Simulation summary

unsupported (112) nanosheet comprising 8 cationic layers of t-Hf₀.₅Zr₀.₅O₂ (P42/nmc), 1 HCl adsorbed on each side of the slab per 37 Å² cell, Hf and Zr on alternating planes, indexed to a 3.6 × 3.6 × 5.2 Å bulk cell by r2SCAN+rVV10 (remark: not checked against measurements; it may have no barrier to the lower form; sensitive to the arrangement of H; only metastable) → mean bond length of Cl bound to 1 cation (at the face with the higher vacuum level) 2.40 Å, mean Bader charge of Cl bound to 1 cation (at the face with the higher vacuum level) -0.65 e, mean bond length of O bound to 3 cations (at the face with the higher vacuum level) 2.09 Å, mean Bader charge of O bound to 3 cations (at the face with the higher vacuum level) -1.30 e, mean bond length of OH bound to 1 cation (at the face with the higher vacuum level) 1.92 Å, mean Bader charge of OH bound to 1 cation (at the face with the higher vacuum level) -0.61 e